Simulation summary

compound & symmetry & theory & volume per atom [Å^3/atom] \\
\hline
MgZnTe2 & P4/mmm & optB88-vdW & 25 \\